DFT results

PF on Si-terminated tetragonal MoSi₂(112) was studied in RPBE//rev-vdW-DF2 (remark: the same calculation in rev-vdW-DF2 missed its lab check), where its energy of formation from HF(g), PH₃(g) and H₂(g) equals -0.52 eV. Within RPBE//rev-vdW-DF2, Mo(HI)(NH)I₂ on Mo/N-terminated β-Mo₂N(001) (remark: the same calculation in rev-vdW-DF2 missed its lab check; a bond is so stretched that an adsorbate may be little more than its pieces; the program warned about an electronic state; some starts fell apart, so it may be short-lived) is found to have an energy of formation from Mo(s), HI(g), NH₃(g) and H₂(g) of -2.31 eV. CCHCH₂CCCHCHC on Rh(211) was studied in RPBE//rev-vdW-DF2 (remark: the same calculation in rev-vdW-DF2 missed its lab check), where its reaction energy of formation from gaseous CH₄ and gaseous H₂ equals 10.42 eV. Within r2SCAN+rVV10//rev-vdW-DF2, atomic Al adsorbed on Al/Co-terminated CoAl(110) (remark: the same calculation in rev-vdW-DF2 missed its lab check; the slab's lower magnetic state isn't used) is found to have a formation energy with solid elemental Al as reference of -0.54 eV. Ta((CH3)3CN)(N(CH3)2) adsorbed on N-terminated ε-TaN(10-11) was studied in r2SCAN+rVV10//rev-vdW-DF2 (remark: the same calculation in rev-vdW-DF2 missed its lab check), where its energy of formation from Ta(s), CH₄(g), NH₃(g) and H₂(g) equals 1.93 eV. an interstitial N2 molecule in amorphous Ga2O3 (at a site beside a void where it rests at charge 0 as an N2 molecule, with N bonded to no metal, and N bonded to no metal, Fermi level at the conduction band minimum, against N2 gas) was studied in DD-PBE0 (remark: a learned potential made the glass; not checked against measurements; without dispersion; one site in one model), where its charged-state formation energy (q = 0) equals 0.73 eV. CH₂CHC(O)CHCCHC on Ru(0001) was studied in rev-vdW-DF2 (remark: this method missed its lab check), where its energy of formation from CH₄(g), H₂O(g) and H₂(g) equals 5.88 eV. Within r2SCAN+rVV10//rev-vdW-DF2, Mo(CH3NCH2)(N(CH3)2)3 adsorbed on Mo(111) (remark: the same calculation in rev-vdW-DF2 missed its lab check; some starts fell apart, so it may be short-lived) is found to have an energy of formation from Mo(s), CH₄(g), NH₃(g) and H₂(g) of 5.69 eV. CH₃CH(CH₃)NH* on Al/Ni-terminated NiAl(110) was studied in RPBE//rev-vdW-DF2 (remark: the same calculation in rev-vdW-DF2 missed its lab check), where its energy of formation from CH₄(g), NH₃(g) and H₂(g) equals 2.74 eV. Within HISS, Cl interstitial in amorphous InGaZnO₄ (cooling rate 3 K/ps) (where at charge -1 it settles as chloride, Cl forming a 2.41 Å bond to Zn and a 2.58 Å bond to In, Fermi level at the bottom of the conduction band, ½Cl₂ as the reference state) (remark: a learned potential made the glass; not checked against measurements; one site in one model) is found to have a charged-state formation energy (q = -1) of -0.40 eV. Ti(CH3CH(CH2)O)(CH3CH(CH3)O) adsorbed on Si/Ti-terminated C54-TiSi2(131) (axes a < b < c) was studied in rev-vdW-DF2 (remark: this method missed its lab check), where its energy of formation from Ti(s), CH₄(g), H₂O(g) and H₂(g) equals -0.46 eV. Within HISS, oxygen vacancy (V_O) close to the interface between amorphous Al₂O₃ and amorphous SiO₂ (1.2 Å deep in amorphous Al₂O₃ measured from interface 1, site bonded to 3 Al atoms, Fermi level at its own VBM, O₂ molecules as reservoir) (remark: one site in one model; not checked against measurements) is found to have a ΔHf (q = +1) of 2.85 eV and a ΔHf (q = 0) of 7.03 eV. CHCHCCCHCHCC* on Al/Ir-terminated IrAl(110) was studied in RPBE//rev-vdW-DF2 (remark: the same calculation in rev-vdW-DF2 missed its lab check), where its reaction energy of formation from gaseous CH₄ and gaseous H₂ equals 12.57 eV. Within rev-vdW-DF2, CH₂C(CH)CCH/RuSi(110) (CsCl-type, Ru/Si-terminated) (remark: this method missed its lab check) is found to have a reaction energy of formation from gaseous CH₄ and gaseous H₂ of 6.41 eV. CH2 adsorbed on Co(0001) was studied in RPBE//rev-vdW-DF2 (remark: the same calculation in rev-vdW-DF2 missed its lab check), where its reaction energy of formation from gaseous CH₄ and gaseous H₂ equals 1.42 eV. Ir(MeCp) adsorbed on Ir(111) was studied in rev-vdW-DF2 (remark: this method missed its lab check), where its formation energy, ΔE_form, using solid Ir, CH₄ gas and H₂ gas as references equals 5.25 eV.